| Crystal | Symmetry | System | Method | Remark | Result |
|---|---|---|---|---|---|
| the reactant complex of the gas-phase reaction CH3CH2SH + Si(O)(OSiH3)3 → CH2CH2SH + Si(OH)(OSiH3)3 | - | doublet; second reactant: a molecular model of a non-bridging oxygen, which is an Si-O radical; surface modeled: silica | r2SCAN-D4//ωB97X-D3(BJ) | not checked against measurements | relative enthalpy ΔH at 298 K (isolated reactants taken as zero) -84.0 kJ/mol |
| gas-phase dissociation GaCl2(OMe)⁺ → GaCl(OMe)⁺ + Cl | - | - | ωB97M-V//ωB97X-D3(BJ) | not checked against measurements | E_diss at 0 K 1.97 eV |
| reaction Ta(CH3C(CH2)(CH3)N)* → Ta* + CH3C(CH2)(CH3)N* on N-terminated ε-TaN(10-11) | - | - | harmonic transition-state theory on RPBE//rev-vdW-DF2 | - | decadic logarithm of the forward rate coefficient in s⁻¹ at 200 °C -1.5; decadic logarithm of the forward rate coefficient in s⁻¹ at 300 °C 1.0; decadic logarithm of the forward rate coefficient in s⁻¹ at 400 °C 2.8; common logarithm of the rate constant of the back reaction in s⁻¹ per site, at 300 °C and unit coverages 7.8 |
| CH3OH on the mixed nitrogen/titanium-terminated TiN (100) surface | - | - | rev-vdW-DF2 | this method missed its lab check | energy of adsorption (negative = exothermic) -0.73 eV; formation energy referenced to gas-phase CH4, H2O and H2 0.44 eV |
| Sn-doped monoclinic Hf0.5Zr0.5O2 (P21/c) with 6.25% of cation sites doped and uncompensated O vacancies on 1.56% of O sites | - | fully relaxed, single Hf15Zr15Sn2O63 SQS | LDA | not checked against measurements | one third of the trace of the static dielectric tensor at fixed strain 19.2; mean electronic dielectric constant 5.27; lowest principal static κ at fixed strain 15.7; intermediate principal clamped static permittivity ε^S 19.9; highest principal static relative permittivity at constant strain 22.0 |
| amorphous WO3 with 4.1 OH per nm² (a model of tungsten's native oxide) | - | reaction O-H* + Hf(MeCp)2Me2 → O-Hf(MeCp)2Me* + CH4 (Hf(MeCp)2Me2 = dimethylbis(methylcyclopentadienyl)hafnium), 1.46 nm² cell | ωB97M-V//r2SCAN+rVV10 | not checked against measurements; one patch of a glass that a learned potential made | ΔE_rxn (separated reactants → adsorbed products) -3.01 eV; energy of the separated products relative to the separated reactants -2.83 eV; energy cost of desorbing the volatile by-product 0.18 eV |
| one additional N atom incorporated in an amorphous Ti42Si8N50 matrix | - | mean over cells, at the highest saddle of the easiest endless path | r2SCAN | a learned potential made the glass | distance from N to the nearest host atom 1.74 Å; coordination number of N 3.3 |
| Al(CH3)3* + RhCl(CO)2* → Al(CH3)3Cl* + Rh(CO)2* on Rh(111) | - | - | r2SCAN+rVV10//rev-vdW-DF2 | this method puts whole depositions too far uphill; a pose with a barely broken bond is lower; the slab's lower magnetic state isn't used | ΔE_rxn (species adsorbed separately) 1.25 eV |
| gas-phase ion-pair formation e⁻ + AlMe2Et → AlMe2⁺ + C2H5⁻ + e⁻ | - | - | r2SCAN-D4//ωB97X-D3(BJ) | not checked against measurements | 0 K thermochemical threshold energy 9.67 eV |
| gaseous SnH2F | - | name: fluorodihydridotin | ωB97M-V//ωB97X-D3(BJ) | - | Sn 5p contribution to the hole orbital after ionisation without geometry relaxation 56 %; Sn 5s contribution to the hole orbital after ionisation without geometry relaxation 17 %; H 1s contribution to the hole orbital after ionisation without geometry relaxation 16 %; F 2p contribution to the hole orbital after ionisation without geometry relaxation 7 %; hole-orbital weight outside the occupied free-atom shells (vertical ionization) 5 %; r.m.s. radius of the orbital that loses an electron on vertical ionisation 1.7 Å |
| one tin atom incorporated on the platinum sublattice of PtSi at 1.0 Å below the silicon-terminated (011) face | - | lattice constants ordered b < a < c, tin displaced from the site upon relaxation | RPBE on rescaled rev-vdW-DF2 geometries | the same calculation in rev-vdW-DF2 missed its lab check on pure metals | Sn-for-Pt substitution energy vs. α-Sn(s) and Pt(s) 1.29 eV |
| SiH2(NMe2)2 adsorbed on bare NiAl(110) | - | molecular adsorption, coverage 1.08 nm⁻² | vdW-DF2 | - | shortest adsorbate–surface Si–Ni distance 2.37 Å |
| (101) surface of α-cristobalite SiO2 with 4.9 Q³ silanols/nm² | - | band of the O-H stretch of weakly hydrogen-bonded OH bonded to Si (3 modes per cell) at the reacting site before the step O-H* + Si(nPr)(OMe)3 → O-Si(nPr)(OMe)2* + MeOH, in-plane cell area of 1.6 nm² | rev-vdW-DF2 | - | mean internuclear distance r of the bonds taking part in the stretch 0.981 Å |
| removal of one hydrogen atom from an isolated AsH(OH) molecule to leave As(OH) | - | - | B2GP-PLYP-D3(BJ)//ωB97X-D3(BJ) | not checked against measurements | D_0 2.73 eV |
| amorphous In-Ga-Zn oxide (In:Ga:Zn = 3:1:1) | - | O atom (bonded to 2 In and 1 Ga; 2.81 Å from the defect) at an O vacancy (charge +2; the missing O was bonded to 3 In; nearest metals In at 2.6 Å, In at 2.6 Å, In at 2.7 Å, In at 3.1 Å and In at 3.5 Å) | HSE06 on r2SCAN geometries | such values missed their lab check; a learned potential made the glass | C_Q(¹⁷O) -5.71 MHz |
| free-standing 2H-MoTe2 monolayer with an Ti interstitial inside the layer | - | - | r2SCAN+rVV10 | such values missed their lab check | transition level ε(+/0) measured from the VBM -0.09 eV; transition level ε(+/0) measured down from the CBM 1.26 eV; (+1/0) transition level referenced to vacuum -5.17 eV; transition level ε(0/-) measured from the VBM 1.19 eV; transition level ε(0/-) measured down from the CBM -0.01 eV; (0/-1) transition level referenced to vacuum -3.89 eV |
| Ti2N | P42/mnm | Mn migration by the interstitial mechanism | optB86b-vdW on r2SCAN geometries | not checked against measurements | activation energy for migration in the [001] direction 0.25 eV; solution energy at the highest saddle point, relative to bulk Mn 3.73 eV |
| two-atom system of uncharged Kr and Ag in free space | - | lowest-energy electronic solution found, vs. two non-interacting atoms | scalar-relativistic PBE0 | not checked against measurements | E_int at R = 1.3 Å 52.51 eV; E_int at R = 1.4 Å 34.87 eV; E_int at R = 1.5 Å 23.24 eV; E_int at R = 1.6 Å 15.51 eV; E_int at R = 1.8 Å 6.950 eV; E_int at R = 2 Å 3.170 eV |
| Mo(110)-(2×1)-O (θ = 1/2, 3-fold hollow sites) | - | C atom (bonded to 2 H and 2 C; 1.9 Å above the adsorbate-free surface's top heavy atom) of intact adsorbed 3-hexyne, surface coverage 0.89 nm⁻² | PBEsol ΔSCF on r2SCAN+rVV10 geometries | not checked against measurements; a bond of the surface opens | core-level C 1s binding-energy shift (relative to C bonded to 2 H and 2 C in gaseous hexyne, after adding the adsorbate-free surface's work function) -1.73 eV |
| InGaZnO4 in a low-density amorphous state at 4.75 g/cm³ | - | 24 In atoms, pristine structure from quench run 8 | r2SCAN | not checked against measurements; a learned potential made the glass | standard deviation of per-atom In 1s binding-energy shifts in the initial-state approximation 0.26 eV; most negative deviation of the initial-state indium 1s binding energy from its mean -0.42 eV; ΔBE_max(In 1s) (initial-state approximation, referenced to the site average) 0.45 eV |
| anatase-phase TiO2 with 2 Al substituted for Ti and 1 O atom removed in a cell of 24 formula units | - | lowest in energy of the arrangements tried, cell shape and volume relaxed | LDA | the same calculation in r2SCAN+rVV10 missed its lab check; these methods wrongly put other TiO2 phases below rutile | energy relative to rutile -26.4 meV per formula unit |
| fluorinated α-Al2O3(0001) with 15.3 F/nm² | - | reaction Al(NH3)2* + 3 F* → Al vacancy + AlF3(NH3)2(g) at a top Al atom (originally bonded to 3 O and 3 F), surface area of 1.37 nm² per cell | RPBE//r2SCAN+rVV10 | not checked against measurements | E_des(etch product) 0.24 eV |
| the gas-phase oxidative addition Mo(CO)5 + H2O → MoH(OH)(CO)5 | - | - | transition-state theory with Eckart tunneling on PW6B95-D3(BJ)//ωB97X-D3(BJ) | the same calculation in ωB97M-V missed its lab check on rates; may be far slower at low pressure | common logarithm of the high-pressure limiting rate coefficient in cm³ molecule⁻¹ s⁻¹ at 100 °C -28.7; common logarithm of the high-pressure limiting rate coefficient in cm³ molecule⁻¹ s⁻¹ at 200 °C -25.4; common logarithm of the high-pressure limiting rate coefficient in cm³ molecule⁻¹ s⁻¹ at 300 °C -23.1; common logarithm of the high-pressure limiting rate coefficient in cm³ molecule⁻¹ s⁻¹ at 400 °C -21.5 |
| clean W(110) vs. a-Si3N4 bearing 4.3 NH2/nm² and 4.3 NH/nm² | - | initial uptake of Mo(CO)6 after the inhibitor 2,2,6,6-tetramethyl-3,5-heptanedione (enol) (100 Pa; a layer with a one-molecule gap in each cell wherever it stays), 10 Pa precursor partial pressure | transition-state theory on rev-vdW-DF2//r2SCAN+rVV10 (no better than guessing on published processes) | this method missed its lab check on sticking probabilities; first steps on ideal surfaces, not a film's selectivity; one patch of a glass that a learned potential made; the slab has a lower form; this approach missed its lab check on selectivity; uptake on W(110) may be too high | log10 of the uptake selectivity for W(110) over Si3N4 (ratio of rates) at 150 °C 13.2; log10 of the uptake selectivity for W(110) over Si3N4 (ratio of rates) at 250 °C 11.5; log10 of the uptake selectivity for W(110) over Si3N4 (ratio of rates) at 350 °C 10.3 |
| AlN(0001), with NH2 on three in four of the top Al atoms and NH3 on the rest | - | butanal adsorbed, 1.00 nm² cell, gas at 10 Pa | transition-state theory on rev-vdW-DF2//r2SCAN+rVV10 | not checked against measurements; a lower, reacted state exists; the polar slab has an unscreened field | log10 of the equilibrium fractional coverage of the molecular (non-dissociated) precursor state at 250 °C, ignoring its reactions -8.9 |
| reaction Zr(CH3NCH2)(N(CH3)2)2(Cp)* → Zr(N(CH3)2)2(Cp)* + CH3NCH2* on Si-terminated ZrSi2(021) (axes c < a < b) | - | - | RPBE//rev-vdW-DF2 | this method puts whole depositions too far uphill | ΔE_rxn (species adsorbed separately) -0.42 eV |
| gaseous NiF | - | name: nickel monofluoride | r2SCAN-D4//ωB97X-D3(BJ) | not checked against measurements; an electronic state is unsure; a ground state's spin is unsure | adiabatic EA 1.64 eV |
| gaseous TeH(SMe)⁺ | - | doublet, cation of: hydrido(methanethiolato)tellurium | ωB97X-D3(BJ) | - | centre-to-ligand Te–H distance 1.654 Å; R_Te–S 2.293 Å; H–Te–S valence angle 91 deg |
| reaction Ru(Me-amd)2* + H* → Ru(Me-amd)* + HMe-amd* on Ru/Si-terminated CsCl-type RuSi(110) | - | HMe-amd: N,N'-dimethylacetamidine, Me-amd: N,N'-dimethylacetamidinate | optB88-vdW//rev-vdW-DF2 | the same calculation in rev-vdW-DF2 missed its lab check; the barrier may be far too high, as the path may not begin at the reactant's lowest pose; DFT didn't follow the whole path | activation barrier with respect to the separately adsorbed reactants 2.11 eV |
| gaseous NbMe3 | - | name: trimethylniobium | ωB97M-V//ωB97X-D3(BJ) | - | ground-state spin multiplicity (2S + 1) 3 |
| monoclinic HfO2, space group P21/c, doped with magnesium (3.12% of cation sites) and containing 1.56% compensating oxygen vacancies | - | film constrained in plane to the (001) net of the polar phase, biaxially strained by +3%, own lowest-energy orientation, alloy modeled by one Hf31MgO63 SQS | PBEsol | not checked against measurements | calculated bandgap (counting any defect levels) 4.01 eV |
| thermal ALD of MoSi2 on Si-terminated tetragonal MoSi2(112) from MoOCl4, then SiH3N(CH3)2 | - | doses: 10 Pa for 2 s then 100 Pa for 10 s, with 5 s purges | a mean-field microkinetic model on rev-vdW-DF2 (worse than guessing on published processes) | this model missed its lab check; some by-products' volatility is assumed; saturation is unsure, as dense layers rebuild the surface; no growth of MoSi2, with solid SiO2 favoured; that may be false, as this functional puts deposition too far uphill | net Mo loading per cycle at T = 200 °C 0.00 atoms/nm²; net Si loading per cycle at T = 200 °C 0.00 atoms/nm²; net Mo loading per cycle at T = 300 °C 0.00 atoms/nm²; net Si loading per cycle at T = 300 °C 0.00 atoms/nm²; net Mo loading per cycle at T = 400 °C 0.00 atoms/nm²; net Si loading per cycle at T = 400 °C 0.00 atoms/nm² |